First-principles data

According to GGA-PBEsol, TlPS₂Se₂ [C2] (remark: doubtful) has a static k value of 15.9.

According to GGA-PBEsol, Al₅N₂P₃ [Imm2] (lattice fixed to that of Al₅N₂As₃) has a calculated band-gap energy of 0.00 eV.